Calculated properties

Task: estimate the PET-MAD-S 1.6 (machine-learned potential) result for a neutral Te-site vacancy (site 1 of 2) in trigonal Zn₄SSeTe₂ in #156 (32 atoms per supercell, pure elements as reference).
Answer: formation energy 3.3 eV